Computed values

## CH3C(O)2CHC(CH)O adsorbed on Ru(10-15)
optB88-vdW//rev-vdW-DF2 results
remark: the same calculation in rev-vdW-DF2 missed its lab check
ΔE_form with CH4, H2O and H2 gases as the energy reference: 3.98 eV